| formula | symmetry | case | functional | remark | result | measured |
|---|---|---|---|---|---|---|
| Cd2HgS2Te(100) surface | I-4m2 | 8.6 Å film | sX-LDA | - | computed smallest direct gap 1.304 eV | - |
| Co4Ni6CuRu | I4/mmm | - | MS0 | doubtful: it includes the strain energy of another functional's geometry | E_f 0.01 eV per atom | - |
| Sc6BiO12 | R-3 | - | r2SCAN | - | density of states N(E) averaged over approximately E_F ± 0.4 eV 0.577 states/eV per atom | - |
| Pt2Cu | P63/mmc | - | PET-OMat-S (machine-learned potential) | - | average volume per atom 14.5 Å³/atom | - |
| In2GaP2Sb(010) surface | Cm | 8.4 Å film | optB88-vdW | - | computed E_gap 1.12 eV | - |
| Rb2NiBr5 | I4mm | Cs atom occupying a Rb lattice site (Cs_Rb), 1 in 8 | B1WC | - | computed largest energy gap near the Fermi level 1.345 eV; computed E_gap (HOMO-LUMO) 1.345 eV; net spin magnetic moment per cell 4 Bohr magnetons; max. atomic spin moment m_s 0.909 Bohr magnetons | - |
| SrLaAuIn | F-43m | Lu atom occupying a La lattice site (Lu_La), 1 in 8 | PET-OMat-S (machine-learned potential) | - | substitutional energy 0.38 eV | - |
| ordered Ge0.125Si0.875 | C2/m | - | SCAN | - | density of states N(E) averaged over approximately E_F ± 0.4 eV 0.437 states/eV per atom | - |
| half-Heusler HfPtPb | F-43m | (110) surface, 11.3 Å film | vdW-DF-C09 | doubtful: it includes the strain energy of another functional's geometry | surface energy 1.85 J m-2 | - |
| TiGa6 | P63/mmc | - | r2SCAN | - | cell length a 5.541 Å; cell parameter along the c axis 8.921 Å | - |
| Hf3Zn3N | Fd-3m | S atom occupying a N lattice site (S_N), 1 in 4 | N12 | - | density of states N(E) averaged over approximately E_F ± 0.4 eV 0.586 states/eV per atom | - |
| Ti2Co2Pd | P4/mbm | - | PBEsol | - | average volume per atom 13.0 Å³/atom | - |
| LaCo2Pt3 | Cmmm | - | r2SCAN | - | B_0 161 GPa | - |
| SrIrIn4 | Pmma | - | rMS-RPBEl | - | density of states N(E) averaged over approximately E_F ± 0.4 eV 0.293 states/eV per atom | - |
| FePdNi4(110) surface | C2/m | 12.8 Å film | r2SCAN | - | surface energy 2.37 J m-2 | - |
| MnCo3Ga4 | P4/mmm | - | PET-OMat-S (machine-learned potential) | - | G_VRH 65.00 GPa; Young's modulus E in the Hill approximation 170.1 GPa; C11 234.9 GPa; C12 91.98 GPa; C13 127.9 GPa; C33 170.9 GPa | - |
| SrPdSi(001) surface | P213 | 6.5 Å film | vdW-DF | - | work function Φ 2.94 eV | - |
| Cu2ZnGeS2Te2 | Fmm2 | In atom occupying a Ge lattice site (In_Ge), 1 in 4 | r2SCAN+D3(BJ) | - | density of states N(E) averaged over approximately E_F ± 0.4 eV 0.171 states/eV per atom | - |
| BaSrSe2O6 | R-3 | neutral O interstitial, 30-atom cell, from the pure elements | r2SCAN | - | E_form -1.01 eV | - |
| Mg5Zn | R32 | neutral vacancy on the Zn sublattice (V_Zn), 48-atom cell | r2SCAN | doubtful | density of states N(E) averaged over approximately E_F ± 0.4 eV 0.314 states/eV per atom | - |
| Ca3N2 | C2/m | Si atom occupying a N lattice site (Si_N) (site 2 of 3), 1 in 12 | HSE06 | - | computed largest energy gap near the Fermi level 1.035 eV; computed E_gap (HOMO-LUMO) 1.035 eV; net spin magnetic moment per cell 1 Bohr magnetons; max. atomic spin moment m_s 0.384 Bohr magnetons | undoped Ca3N2 (α, anti-bixbyite, Ia-3): band gap 1.55 eV |
| CoNi4(110) surface | I4/m | 3.9 Å film | MACE-MPA-0 (machine-learned potential) | - | surface energy 2.50 J m-2 | - |
| Sr2ZnPAs(100) surface | P21/m | 14.1 Å film | HSE06 | - | EA 2.29 eV | - |
| Al2BP2As(100) surface | I-4m2 | 7.3 Å film | HSEsol | - | valence band maximum below the vacuum level 5.42 eV | - |